DFT results

Formula  Space group  Method  Result
LaZnIn4  P21/m, no. 11  r²SCAN  imaginary part of the interband dielectric function at 0.5 eV 114; imaginary part of the interband dielectric function at 0.75 eV 80; imaginary part of the interband dielectric function at 1 eV 51; imaginary part of the interband dielectric function at 1.25 eV 40; imaginary part of the interband dielectric function at 1.5 eV 31; imaginary part of the interband dielectric function at 2 eV 23
Mg4Ag3In2  C2/m, no. 12  r²SCAN  imaginary part of the interband dielectric function at 0.5 eV 106; imaginary part of the interband dielectric function at 0.75 eV 73; imaginary part of the interband dielectric function at 1 eV 55; imaginary part of the interband dielectric function at 1.25 eV 39; imaginary part of the interband dielectric function at 1.5 eV 28; imaginary part of the interband dielectric function at 2 eV 17
Sc2MgAg3  P-3m1  r²SCAN  imaginary part of the interband dielectric function at 3 eV 7.8; imaginary part of the interband dielectric function at 5 eV 6.9
BaNi5Si2  Immm, no. 71  r²SCAN  imaginary part of the interband dielectric function at 0.5 eV 58; imaginary part of the interband dielectric function at 0.75 eV 40; imaginary part of the interband dielectric function at 1 eV 31; imaginary part of the interband dielectric function at 1.25 eV 31; imaginary part of the interband dielectric function at 1.5 eV 26; imaginary part of the interband dielectric function at 2 eV 18
Au3GeSb  C2/m  r²SCAN  imaginary part of the interband dielectric function at 3 eV 12; imaginary part of the interband dielectric function at 5 eV 5.8
Y3CuGa2Al3  P-62m, no. 189  r²SCAN  imaginary part of the interband dielectric function at 3 eV 15; imaginary part of the interband dielectric function at 5 eV 7.6
Pd2InGa2  P-3m1, no. 164  r²SCAN  imaginary part of the interband dielectric function at 0.5 eV 26; imaginary part of the interband dielectric function at 0.75 eV 15; imaginary part of the interband dielectric function at 1 eV 18; imaginary part of the interband dielectric function at 1.25 eV 15; imaginary part of the interband dielectric function at 1.5 eV 15; imaginary part of the interband dielectric function at 2 eV 26
V3WIr4  Cmmm  r²SCAN  imaginary part of the interband dielectric function at 0.5 eV 78; imaginary part of the interband dielectric function at 0.75 eV 53; imaginary part of the interband dielectric function at 1 eV 39; imaginary part of the interband dielectric function at 1.25 eV 30; imaginary part of the interband dielectric function at 1.5 eV 27; imaginary part of the interband dielectric function at 2 eV 36
LaNi2Si  R-3m, no. 166  r²SCAN  imaginary part of the interband dielectric function at 0.5 eV 40; imaginary part of the interband dielectric function at 0.75 eV 29; imaginary part of the interband dielectric function at 1 eV 21; imaginary part of the interband dielectric function at 1.25 eV 21; imaginary part of the interband dielectric function at 1.5 eV 26; imaginary part of the interband dielectric function at 2 eV 15
Ta4AlGeC2  P-6m2, no. 187  r²SCAN  imaginary part of the interband dielectric function at 0.5 eV 40; imaginary part of the interband dielectric function at 0.75 eV 36; imaginary part of the interband dielectric function at 1 eV 39; imaginary part of the interband dielectric function at 1.25 eV 24; imaginary part of the interband dielectric function at 1.5 eV 27; imaginary part of the interband dielectric function at 2 eV 16
Ag2CuAlTe4  I-4, no. 82  r2SCAN+rVV10  imaginary part of the interband dielectric function at 0.5 eV 35; imaginary part of the interband dielectric function at 0.75 eV 22; imaginary part of the interband dielectric function at 1 eV 9.1; imaginary part of the interband dielectric function at 1.25 eV 4.4; imaginary part of the interband dielectric function at 1.5 eV 2.5; imaginary part of the interband dielectric function at 2 eV 0.86
Sc4MgCu2Au  R-3m, no. 166  r²SCAN  imaginary part of the interband dielectric function at 0.5 eV 71; imaginary part of the interband dielectric function at 0.75 eV 38; imaginary part of the interband dielectric function at 1 eV 23; imaginary part of the interband dielectric function at 1.25 eV 18; imaginary part of the interband dielectric function at 1.5 eV 13; imaginary part of the interband dielectric function at 2 eV 12
SrCaCuAl  R3m, no. 160  r2SCAN+rVV10  imaginary part of the interband dielectric function at 3 eV 3.0; imaginary part of the interband dielectric function at 5 eV 3.3
CaY3  P-6m2  r²SCAN  imaginary part of the interband dielectric function at 3 eV 7.7; imaginary part of the interband dielectric function at 5 eV 3.2
Zr4TiBi  C2/c, no. 15  r²SCAN  imaginary part of the interband dielectric function at 0.5 eV 77; imaginary part of the interband dielectric function at 0.75 eV 57; imaginary part of the interband dielectric function at 1 eV 42; imaginary part of the interband dielectric function at 1.25 eV 34; imaginary part of the interband dielectric function at 1.5 eV 29; imaginary part of the interband dielectric function at 2 eV 23
Pt2AuGe4  C2/m, no. 12  r²SCAN  imaginary part of the interband dielectric function at 3 eV 16; imaginary part of the interband dielectric function at 5 eV 6.9
Nb4Mo11B20  Immm, no. 71  r²SCAN  imaginary part of the interband dielectric function at 3 eV 11; imaginary part of the interband dielectric function at 5 eV 13
V6SnP  Pm-3, no. 200  r²SCAN  imaginary part of the interband dielectric function at 3 eV 22; imaginary part of the interband dielectric function at 5 eV 9.0
Ni6SbAs  P4/mmm, no. 123  r²SCAN  imaginary part of the interband dielectric function at 0.5 eV 32; imaginary part of the interband dielectric function at 0.75 eV 23; imaginary part of the interband dielectric function at 1 eV 30; imaginary part of the interband dielectric function at 1.25 eV 48; imaginary part of the interband dielectric function at 1.5 eV 49; imaginary part of the interband dielectric function at 2 eV 21
Na3AgGe  Cmcm  r²SCAN  imaginary part of the interband dielectric function at 3 eV 7.8; imaginary part of the interband dielectric function at 5 eV 2.8
In3Al  P4/mmm, no. 123  r²SCAN  imaginary part of the interband dielectric function at 3 eV 3.4; imaginary part of the interband dielectric function at 5 eV 0.74
Ca2Zn3Si  Fmmm, no. 69  r²SCAN  imaginary part of the interband dielectric function at 3 eV 7.6; imaginary part of the interband dielectric function at 5 eV 5.6
LiPdAu2O4  C2/m  r²SCAN  imaginary part of the interband dielectric function at 3 eV 6.8; imaginary part of the interband dielectric function at 5 eV 8.7
Ca3ScAg4  P4/mmm, no. 123  r²SCAN  imaginary part of the interband dielectric function at 0.5 eV 54; imaginary part of the interband dielectric function at 0.75 eV 19; imaginary part of the interband dielectric function at 1 eV 10; imaginary part of the interband dielectric function at 1.25 eV 7.4; imaginary part of the interband dielectric function at 1.5 eV 7.1; imaginary part of the interband dielectric function at 2 eV 7.4